| crystal | system | method | remark | result |
|---|---|---|---|---|
| a free-standing (001) film of 6 cation layers cut from polar orthorhombic (Pca21) Hf0.5Zr0.5O2 | polar axis c, Hf and Zr in alternate planes, at +3% biaxial strain, bare, faces named by its polarization as cut | r2SCAN+rVV10 | not checked against measurements; the film left that phase as it relaxed, and what it became depends on the search | surface excess energy per unit area, averaged over both sides and referenced to the equally strained crystal 1.652 J/m^2; ΔE vs. unstrained bulk m-phase (P21/c) 602.4 meV per cation; vacuum level difference between the polar faces (positive minus negative) 0.00 eV |
| slab model of the orthorhombic Pca21 HfO₂ (101) surface (free-standing, 8 cation layers) | c as the polar axis, biaxial strain of -3%, no adsorbates, positive and negative faces defined by the unrelaxed slab's polarization | r2SCAN on r2SCAN+rVV10 geometries | not checked against measurements; the film left that phase as it relaxed, and what it became depends on the search | surface excess energy per unit area, averaged over both sides and referenced to the equally strained crystal 1.831 J/m^2; ΔE vs. unstrained bulk m-phase (P21/c) 646.6 meV per cation; vacuum level difference between the polar faces (positive minus negative) 0.00 eV |
| free-standing (100) slab of cubic (Fm-3m) ZrO₂ with 4 cation layers | zero adsorbate coverage | LDA on r2SCAN+rVV10 geometries | not checked against measurements; the film left that phase as it relaxed, and what it became depends on the search | surface excess energy per unit area relative to the parent crystal, averaged over both sides 1.538 J/m^2; excess energy over the monoclinic bulk crystal (space group P21/c) 714.2 meV per cation; size of the vacuum-level shift from one face to the other 0.00 eV |